Calculated properties

At the PBE+D3(BJ) level, Sb2SSeTe (R3m, #160) shows an E_f of -0.25 eV atom⁻¹.

According to SevenNet-l3i5 (machine-learned potential), Hf6CoNi3Si6 (Cm, #8) has an E_f of -0.89 eV atom⁻¹.

At the SevenNet-0 (machine-learned potential) level, ordered ZnTe0.25Se0.75 (P-43m, #215) shows an E_f of -0.65 eV atom⁻¹.

According to PET-MAD-S 1.6 (machine-learned potential), a sheet of Ge4TeSe3 (remark: doubtful: it relaxed to a cell whose proportions differ from the given one's by over 8%) has an E_f of -0.08 eV atom⁻¹.